First-principles data

compound & symmetry & system & functional & calculated E$_{g}$ [eV] \\
\hline
Sc$_{2}$HfIn & P4/mmm, #123 & - & HSE06 & 0.00 \\
Cu2CdGeSeS3 & P1 & P1 order with 67% unlike pairs & HSE06 & 1.62 \\
ordered Ga$_{0.625}$Al$_{0.375}$As & R3m, #160 & R3m chemical order, 12% hetero-pairs & HSE06 & 1.74 \\
ordered Pb$_{2}$SnS$_{1.5}$Se$_{1.5}$ & Cm, #8 & - & HSE06 & 0.60 \\